We ran GAM on Y6Rh2Al5InGe4 (Amm2) (remark: doubtful: it includes the strain energy of another functional's geometry) and found that its formation enthalpy is -0.59 eV/atom.